Calculated properties

splitting of surface-bound Si₂H₆ into adsorbed SiH₃SiH₂ and one hydrogen adatom on the silicon-terminated (101̄2) face of NbSi₂ precovered with 6.5 bromine atoms per square nanometer, 1.53 nm² cell
functional: RPBE//rev-vdW-DF2
remark: the surface itself rearranges; the layer rearranges into a higher form than its reference, and a lower one may exist; an adsorbed state may be short-lived; the saddle has no imaginary mode on a rigid slab; DFT didn't follow the whole path
E_a,rev (from separately adsorbed products): 0.86 eV

the reaction MoOF4* → MoOF3* + F* on Mo(110) precovered with 10.7 O per nm², 1.12 nm² cell
functional: r2SCAN+rVV10//rev-vdW-DF2
remark: the same calculation in rev-vdW-DF2 missed its lab check on clean surfaces' barriers; the layer rearranges into a higher form than its reference, and a lower one may exist; the layer has a lower arrangement that the search missed
E_a,rev (from separately adsorbed products): 1.37 eV

decomposition of adsorbed Rh(Me-amd)(CO)₂ into Rh(CH₃NC(CH₃)NCH₂)(CO)₂* plus H* on rhodium ((111) facet) preloaded with 23.5 B per square nanometre, 1.57 nm² cell, Me-amd: N,N'-dimethylacetamidinate
functional: optB88-vdW//rev-vdW-DF2
remark: the same calculation in rev-vdW-DF2 missed its lab check on clean surfaces' barriers; the surface itself rearranges; the layer rearranges into a lower form than its reference; an adsorbed state may be short-lived; the layer has a lower arrangement that the search missed; the search may have missed a lower arrangement of the layer
E_a,rev (from separately adsorbed products): 1.65 eV

splitting of surface-bound SiH₃Cl into adsorbed SiH₃ and one chlorine adatom on the silicon-terminated (110) face of Mo₃Si precovered with 7.4 bromine atoms per square nanometer, 1.35 nm² cell
functional: r2SCAN+rVV10//rev-vdW-DF2
remark: the same calculation in rev-vdW-DF2 missed its lab check on clean surfaces' barriers; the layer rearranges into a higher form than its reference, and a lower one may exist; an adsorbed state may be short-lived
E_a,rev (from separately adsorbed products): 0.16 eV